Computed values

According to r²SCAN+rVV10, the etch step (*N)2(*NH)Si(SH) + HF(g) → (*N)2(*NH)SiF + H2S(g) (HF replacing SH) on β-phase Si3N4 (0001) surface functionalized with NH2 at 6.0 groups/nm² and NH at 6.0 groups/nm² (1.50 nm² slab model) (remark: not checked against measurements) has an adsorption energy E_ads before reaction (negative = exothermic) of -0.50 eV, a reaction energy from separated reactants to separated products of -0.94 eV, an E(adsorbed products) − E(separated reactants) of -1.23 eV and a desorption energy E_des of the volatile product of 0.29 eV. According to DD-PBE0 on HSE06 geometries, interstitial W in diamond cubic Si (space group Fd-3m) (charge +1, spin 1/2, about C3v symmetry, nucleus: Si with 4 Si at 2.36 to 2.47 Å and 1 W at 2.73 Å, 2.73 Å from the atom with the most spin, mean of 3 alike) (remark: sensitive to the k-mesh; the isotropic part lacks core polarization) has an isotropic HFCC of ²⁹Si of -6.81 MHz and an axial spin-dipolar term b of the ²⁹Si A-tensor (A∥ = a_iso + 2b) of -8.90 MHz. At the scalar-relativistic PBE0 level, a pair of neutral Ga and Sn atoms in vacuum (ΔE = E_pair − ΣE_atom, lowest electronic state identified) (remark: not checked against measurements) shows a pair interaction energy at an interatomic distance of 1.3 Å of 43.28 eV, a pair interaction energy at an interatomic distance of 1.4 Å of 27.90 eV, a pair interaction energy at an interatomic distance of 1.5 Å of 17.95 eV, a pair interaction energy at an interatomic distance of 1.6 Å of 11.37 eV, a pair interaction energy at an interatomic distance of 1.8 Å of 4.009 eV and a pair interaction energy at an interatomic distance of 2 Å of 0.716 eV. At the HSE06 on r²SCAN geometries level, an O atom (bonded to 2 In and 2 Zn at 1.90 to 2.25 Å) in amorphous In-Ga-Zn oxide (In:Ga:Zn = 2:1:1) (defect-free, quenched sample 7) (remark: such values missed their lab check; a learned potential made the glass; the sign means little, as η is near 1) shows a NQCC C_Q for ¹⁷O of -1.46 MHz.